Simulation summary

We ran r²SCAN on the Eu-In compound EuIn in P4/mmm and found that its mean atomic volume is 30.6 Å^3/atom. When strontium platinum silicide (SrPt₅Si₃) in Cmcm is calculated with r²SCAN, the formation energy from the elements is -0.89 eV atom⁻¹. When Rb2RhCl6 in Fm-3m is calculated with r2SCAN+rVV10, the 4p-projected electron count per Rb site in the occupied bands is 6.0, the barycentre of the filled part of the Rb 4p band referenced to the Fermi energy is -8.81 eV, the 4d-projected electron count per Rh site in the occupied bands is 7.4, the barycentre of the filled part of the Rh 4d band referenced to the Fermi energy is -2.83 eV, the 3p-projected electron count per Cl site in the occupied bands is 5.4 and the barycentre of the filled part of the Cl 3p band referenced to the Fermi energy is -1.98 eV. We ran r²SCAN on LaAg3 in P63/mmc and found that its principal component of the electric field gradient at the lanthanum site is -2.99 ×10²¹ V/m², its La quadrupolar asymmetry parameter η_Q is 0.00, its La quadrupolar coupling magnitude is 14.9 MHz, its highest La NQR frequency is 3.19 MHz, its principal component of the electric field gradient at the silver site is -5.05 ×10²¹ V/m² and its Ag quadrupolar asymmetry parameter η_Q is 0.18.